DFT results

We ran PBEsol ΔSCF on r²SCAN+rVV10 geometries on a C atom (in C3H9Si; bonded to 3 H and Si; one of 3 alike) of the adsorbed product of the step O-H* + SiMe3Cl → O-SiMe3* + HCl on hydroxylated monoclinic HfO₂(-111) surface (2.3 terminal OH/nm², 2.3 bridging OH/nm²) (coverage 0.76 per nm²) (remark: not checked against measurements; the product may have lower forms) and found that its ΔBE(C 1s) vs. C bonded to 3 H and 1 Si in Me3SiCl(g) is -1.08 eV.
When a C atom (bonded to H and 2 C, and to Ir of the surface) of intact adsorbed MgCp2 on Ir(111)-(2×2) with 0.25 ML of O in fcc sites (coverage 0.98 per nm²) is calculated with RPBE ΔSCF on r²SCAN+rVV10 geometries (remark: not checked against measurements; partly dissociated, with a bond stretched by over 18%), the core-level C 1s binding-energy shift (relative to C bonded to H, 2 C and Mg in gaseous MgCp2, after adding the adsorbate-free surface's work function) is -0.64 eV.
When a C atom (in C3H7Cl2Si; bonded to 2 H, C and Si) of the adsorbed product of the step O-H* + Si(nPr)Cl3 → O-Si(nPr)Cl2* + HCl on hydroxylated α-cristobalite SiO₂(101) (single silanols, 4.9 OH/nm²) (coverage 0.61 per nm²) is calculated with HSE06 ΔSCF on r²SCAN+rVV10 geometries (remark: not checked against measurements; the product may have lower forms), the core-level C 1s binding-energy shift (relative to C bonded to 2 H, C and Si in gaseous Si(nPr)Cl3) is -0.43 eV.
When a C atom (in C6H19AlN3; bonded to 3 H and N; C-N 1.45 Å; one of 4 alike) of reacted Al(NMe2)3 (turned into C6H19AlN3 (with H from the slab, on Si)) on H/Si(100)-(2×1) (1 ML, one H per dimer atom) (coverage 0.85 per nm²) is calculated with r²SCAN ΔSCF on r²SCAN+rVV10 geometries (remark: not checked against measurements; other products may be lower), the C 1s core-electron binding energy shift (ΔCEBE) from C bonded to 3 H and N in an isolated Al(NMe2)3 molecule is -0.86 eV, the initial-state part of the C 1s shift (relative to C bonded to 3 H and N in gaseous Al(NMe2)3) is 0.35 eV and the final-state (screening) part of the C 1s shift (relative to C bonded to 3 H and N in gaseous Al(NMe2)3) is -1.21 eV.
We ran RPBE ΔSCF on r²SCAN+rVV10 geometries on a C atom (bonded to 3 H and Si; one of 3 alike) of intact adsorbed SiHMe3 on clean Cu(111) surface (coverage 1.14 per nm²) (remark: not checked against measurements; the hole is probably overscreened in this small cell) and found that its core-level C 1s binding-energy shift (relative to C bonded to 3 H and Si in gaseous SiHMe3, after adding the adsorbate-free surface's work function) is -0.59 eV.
When a C atom (in C2H6N; bonded to 3 H and N; one of 2 alike) of reacted SiMe2(NMe2)2 (split into C4H12NSi (on Ge and Si) and C2H6N (on Si)) on pristine Si₀.₅Ge₀.₅(100) with buckled dimers in a p(2×2) arrangement (coverage 0.82 per nm²) is calculated with HSE06 ΔSCF on r²SCAN+rVV10 geometries (remark: not checked against measurements; one random arrangement of the alloy; other products may be lower), the C 1s XPS chemical shift vs. C bonded to 3 H and one N in gas-phase BDMADMS is -0.69 eV.
We ran PBEsol ΔSCF on r²SCAN geometries on interstitial W in 4H-SiC (P63mc) (4H polytype, charge 0, atom: C with 4 Si at 1.87 to 2.02 Å and 1 W at 2.33 Å, 2.3 Å from the defect) (remark: such values missed their lab check) and found that its C 1s BE shift referenced to the same crystallographic site in the pristine host is 0.46 eV and its C 1s core-level shift with respect to the site-averaged pristine bulk value is 0.49 eV.
When a C atom (in C8H10O2Ru; bonded to 3 C and Ru; one of 2 alike) of the adsorbed product of the step Ru(dmbd)(CO)3 → Ru(dmbd)(CO)2* + CO* (dmbd = 2,3-dimethylbutadiene) on clean W(110) surface (coverage 0.88 per nm²) is calculated with RPBE ΔSCF on r²SCAN+rVV10 geometries (remark: not checked against measurements; the product may have lower forms; a charge-transfer final state, so the main line may lie higher), the core-level C 1s binding-energy shift (relative to C bonded to 3 C and Ru in gaseous Ru(dmbd)(CO)3, after adding the adsorbate-free surface's work function) is -1.84 eV.
When a C atom (in C2H5; bonded to 2 H and C, and to Ge of the surface) of reacted ZnEt2 (split into C2H5Zn (on Ge) and C2H5 (on Ge)) on bare Ge(100), with buckled dimers (p(2×2)) (coverage 0.78 per nm²) is calculated with HSE06 ΔSCF on r²SCAN+rVV10 geometries (remark: not checked against measurements; other products may be lower), the core-level C 1s binding-energy shift (relative to C bonded to 2 H, C and Zn in gaseous ZnEt2) is -0.57 eV.
We ran PBEsol ΔSCF on r²SCAN+rVV10 geometries on a C atom (in C6H16N, which has no bond to the surface; bonded to 3 H and C; one of 3 alike) of reacted NEt3 (turned into C6H16N (with H from the slab, with no bond to the surface)) on H_fcc/Ru(0001) at θ_H = 1 (coverage 0.99 per nm²) (remark: not checked against measurements; other products may be lower; the hole is probably overscreened in this small cell; a charge-transfer final state, so the main line may lie higher) and found that its core-level C 1s binding-energy shift (relative to C bonded to 3 H and C in gaseous NEt3, after adding the adsorbate-free surface's work function) is 0.78 eV.
We ran RPBE ΔSCF on r²SCAN+rVV10 geometries on a C atom (in C3NiO3; bonded to O and Ni; one of 2 alike) of reacted Ni(CO)4 (split into C3NiO3 (on Ni and Si) and CO (on Ni)) on bare, unpassivated NiSi(010) (space group No. 62, Pnma setting, b shortest) (coverage 0.89 per nm²) (remark: not checked against measurements; the thin slab distorts; the surface is metastable, as it has a lower form; other products may be lower) and found that its XPS chemical shift of C 1s vs. C bonded to O and Ni in the free Ni(CO)₄ molecule, corrected by adding the adsorbate-free surface's work function is -3.09 eV.
When a C atom (in CH3; bonded to 3 H, and to Ga of the surface) of reacted GaMe3 (split into C2H6Ga (on O) and CH3 (on Ga)) on amorphous InGaZnO4 with 6.9 OH per nm² (coverage 0.86 per nm²) is calculated with HSE06 ΔSCF on r²SCAN+rVV10 geometries (remark: not checked against measurements; one small patch, and a learned potential made the glass; the surface is metastable, as it has a lower form; other products may be lower), the C 1s binding energy shift with respect to C bound to 3 H and one Ga in gaseous trimethylgallium is -1.19 eV.
We ran RPBE ΔSCF on r²SCAN+rVV10 geometries on a C atom (in C11H13Hf; bonded to 3 H and Hf) of reacted HfCp2Me2 (split into C11H13Hf (on O) and CH3 (on Mo)) on O(2×1)/Mo(110) with threefold-hollow adsorption at θ_O = 0.5 (coverage 0.89 per nm²) (remark: not checked against measurements; other products may be lower) and found that its core-level C 1s binding-energy shift (relative to C bonded to 3 H and Hf in gaseous HfCp2Me2, after adding the adsorbate-free surface's work function) is -0.72 eV.
When a C atom (bonded to H and 2 C) of intact adsorbed pyrrole on bare (0001) surface of α-Al₂O₃ (coverage 0.73 per nm²) is calculated with HSE06 ΔSCF on r²SCAN+rVV10 geometries (remark: not checked against measurements), the core-level C 1s binding-energy shift (relative to C bonded to H and 2 C in gaseous pyrrole) is 0.10 eV.
When the N vacancy neighboring a substitutional C impurity at the Si site (V_N–C_Si) in beta-Si₃N₄ (charge +3, on the N site with 3 Si at 1.73 Å, atom: C with 3 N at 1.38 to 1.40 Å, part of the defect) is calculated with r²SCAN ΔSCF (remark: such values missed their lab check; less sure, as charge may have moved towards the hole), the C 1s core-level binding energy shift relative to substitutional C on the Si site in charge state 0 is 0.82 eV and the C 1s XPS shift due to final-state effects (referenced to carbon substituting for silicon in the 0 charge state) is -0.13 eV.
When a C atom (bonded to H and 2 C, and to Ru of the surface) of intact adsorbed NiCp2 on pristine RuAl(110) (coverage 1.00 per nm²) is calculated with RPBE ΔSCF on r²SCAN+rVV10 geometries (remark: not checked against measurements; partly dissociated, with a bond stretched by over 18%), the C 1s binding energy shift relative to C bonded to 4 H in gas-phase CH₄, with the work function of the adsorbate-free surface added is -2.31 eV.